DFT results

formula	symmetry	system	theory	remark	result
rhombohedral LiAuH2	R-3m	-	GGA-PBEsol	-	elastic stiffness coefficient c44 21.77 GPa; νH 0.279; longitudinal sound velocity vl (polycrystalline) 2.917 km/s; polycrystalline shear wave velocity 1.616 km/s; θD from elastic constants 248.2 K
monoclinic Ca2Al2SiGeO8F2	C2	-	GGA-PBEsol	-	longitudinal sound velocity vl (polycrystalline) 7.553 km/s; polycrystalline shear wave velocity 4.259 km/s; θD from elastic constants 632.4 K
orthorhombic Ir5RhAl6	Cmmm	(010) surface, d_slab = 6.3 Å	MS0	doubtful: it includes the strain energy of another functional's geometry	surface energy σ 2.4 J m⁻²
tetragonal MoCo2Pt	I-4m2	(100) surface, d_slab = 5.5 Å	BLYP	-	work function 4.1 eV
TiAuAl	P-6m2	(11-20) surface, 6.5 Å film	r2SCAN+SOC	-	work function 4.6 eV
Mg3ScNi4	P4/mmm	(110) surface, 8.7 Å film	HSE	doubtful: it includes the strain energy of another functional's geometry	surface energy σ 1.3 J m⁻²
LaHfRh2	P4/mmm	(110) surface, 4.6 Å film	r2SCAN+SOC	-	work function 3.2 eV
UAsS	P4/nmm	(001) surface, 7.9 Å film	HISS	-	magnetization M 0.8 Bohr magnetons per atom
monoclinic In2Ga2N3As	Cm	neutral F interstitial, supercell size: 32 atoms, reference: pure elements	r2SCAN+SOC	doubtful: it includes the strain energy of another functional's geometry	defect formation energy -3.4 eV
tetragonal In2Al3As4Sb	I-4m2	neutral Al-on-As antisite defect (site 1 of 2), cell size N_atoms = 30	GGA-PBEsol	doubtful	total spin moment ms of the cell 0.280 Bohr magnetons; largest atomic spin magnetic moment 0.034 Bohr magnetons
orthorhombic CdHg2S3	Cmc21	substitutional In on the Hg site, 1-in-12 replacement	SCAN+rVV10	-	calculated max. energy gap near EF 0.272 eV; calculated occupied-unoccupied gap 0.000 eV
Ti2Se3	P21/m	-	AM05	doubtful: the average over energy may be far from the value at the Fermi level itself, and can even change the other way	electronic density of states near the Fermi level (within about 0.4 eV) 0.714 states/eV per atom